1. amorphous form of InGaZnO4, O atom (bonded to 2 In and 2 Zn; 3.87 Å from the defect) at an O vacancy holding one H (charge -1; as H on metal; the missing O was bonded to 1 In, 1 Ga and 1 Zn; nearest metals In at 1.9 Å, Ga at 2.1 Å, Zn at 2.1 Å, Ga at 2.8 Å and Ga at 3.2 Å): DFT (r2SCAN) (remark: not checked against measurements; a learned potential made the glass; it may ionize in a larger cell; metals trap two of the electrons, and in HSE06 such forms are almost never as stable as charge +1; without the cell's charged background, about 0.2 eV higher per unit of positive charge; with the core hole its sign may differ) initial-state chemical shift of the O 1s binding energy from its mean in the defect-free film 0.01 eV, initial-state O 1s core-level binding energy shift relative to the same atom in the defect-free structure -0.14 eV